Simulation summary

- hexagonal Be3AlPBi2 (P-6m2), at 4 GPa: DFT (PBE) calculated energy gap 0.0 eV
- orthorhombic HfSn2SiO8 (Cmm2), uniaxially strained by -1.5% along [010]: HSE06@PBE calculated energy gap 3.9 eV
- monoclinic Al5InN6 (C2/m): r2SCAN0 calculated energy gap 6.0 eV
- trigonal ordered WS1.5Se0.5 (P3m1), at 4.5 GPa: PBEsol0 calculated energy gap 1.7 eV